Computed values

[optB88-vdW//rev-vdW-DF2] deposition of solid W from gaseous W(CH3)6 and CH3OH by W(CH3)6 + 3 CH3OH → W + 3 HCHO + 6 CH4, with all other species gaseous (remark: this method missed its lab check, putting depositions too far uphill): electronic reaction energy ΔE_r = -3.66 eV, thermodynamic driving force as ΔG of reaction at 200 °C, each gas at 1 bar = -7.08 eV, thermodynamic driving force as ΔG of reaction at 300 °C, each gas at 1 bar = -7.70 eV, thermodynamic driving force as ΔG of reaction at 400 °C, each gas at 1 bar = -8.32 eV